Simulation summary

Compound & Symmetry & Case & Theory & Remark & Result \\
\hline
amorphous In-Ga-Zn-O (In:Ga:Zn = 2:1:3) & - & hydroxyl's O at interstitial H (charge -1; with two electrons trapped on metals) & LAK on r²SCAN geometries & such values missed their lab check; a learned potential made the glass; most sites may ionize in a larger cell; some sites aren't minima in HSE06; most sites include a lasting rearrangement of the glass; most sites are probably less stable than at charge +1 & average absolute ¹⁷O quadrupole coupling constant C_Q for 29 sites 5.21 MHz; minimum absolute nuclear quadrupole coupling constant C_Q of oxygen-17 among 29 sites 1.58 MHz; largest absolute ¹⁷O quadrupole coupling constant C_Q among 29 sites 7.89 MHz; 1σ width of the distribution of oxygen-17 quadrupolar coupling (C_Q) magnitudes over 29 sites 1.47 MHz; average magnitude of C_Q = e²qQ/h for ¹⁷O over the 5 sites with a bonding environment of 2 In and 1 Zn 4.52 MHz; average magnitude of C_Q = e²qQ/h for ¹⁷O over the 6 sites with a bonding environment of 1 In and 2 Zn 5.90 MHz \\
adsorbate-free buckled-dimer Si(100)-p(2×2) surface & - & one impact of a neutral 25 eV Ne atom, incident along the normal, on a line that passes 1.79 Å from Si at the top and 0.84 Å from Si 1.4 Å below the top, slab at 0 K, depths below the host's highest atom, negative above it & r²SCAN molecular dynamics & one trajectory, not a mean & depth of the impinging particle after 25.1 fs of simulation time 0.68 Å; depth of the impinging particle after 28.5 fs of simulation time 0.99 Å; depth of the impinging particle after 50.1 fs of simulation time 1.52 Å; depth of the impinging particle after 87 fs of simulation time 1.18 Å; depth of the impinging particle after 128.5 fs of simulation time 0.15 Å; depth of the impinging particle after 167.9 fs of simulation time -1.58 Å \\
zinc-blende AlP & F-43m & Ru on Al's site, charge +1, no free-carrier scattering, 1e20 defects/cm³ & HSE06 (partly with r²SCAN force constants) + T-matrix and Boltzmann transport & the same calculation in r2SCAN missed its lab check on dopants that give free carriers & average inverse relaxation time for phonon-defect scattering at 1 THz (mass term only) 0.31 ns⁻¹; average inverse relaxation time for phonon-defect scattering at 1.5 THz (mass term only) 2.2 ns⁻¹; average inverse relaxation time for phonon-defect scattering at 2 THz (mass term only) 13 ns⁻¹; average inverse relaxation time for phonon-defect scattering at 3 THz (mass term only) 200 ns⁻¹; average inverse relaxation time for phonon-defect scattering at 4 THz (mass term only) 72 ns⁻¹; average inverse relaxation time for phonon-defect scattering at 6 THz (mass term only) 51 ns⁻¹ \\
gaseous NiCl2(cod) & - & name: dichloro(1,5-cyclooctadiene)nickel & G0W0@ωB97X-D3(BJ)//ωB97X-D3(BJ) & not checked against measurements & ionisation energy of occupied level 1, counted from the highest, degenerate levels grouped 9.6 eV; ionisation energy of occupied level 2, counted from the highest, degenerate levels grouped 9.9 eV; ionisation energy of occupied level 3, counted from the highest, degenerate levels grouped 10.1 eV; ionisation energy of occupied level 4, counted from the highest, degenerate levels grouped 10.3 eV; ionisation energy of occupied level 5, counted from the highest, degenerate levels grouped 10.5 eV; ionisation energy of occupied level 6, counted from the highest, degenerate levels grouped 10.8 eV \\